{"compound": "Zr5Al2Sb", "space_group": "Fmmm", "method": "LAK", "density of states within about 0.4 eV of the Fermi energy [states/eV per atom]": 1.005}